Within r2SCAN+rVV10, Sb3Te2S8 (space group #12) is found to have a Sb 5s electron count per atom (filled states) of 1.9, a normalized first moment of the occupied Sb 5s projected density of states about EF of -9.04 eV, a Sb 5p electron count per atom (filled states) of 2.4, a Te 5s electron count per atom (filled states) of 1.9, a normalized first moment of the occupied Te 5s projected density of states about EF of -12.56 eV and a Te 5p electron count per atom (filled states) of 3.2.
Within DFT (r2SCAN), BiPmNa2S4 (space group #10) (remark: 4f levels left out) is found to have a distance to the convex hull of 0.0 meV/atom, a D_calc of 4.57 g/cc and a DFT+SOC formation energy of -1.449 eV per atom.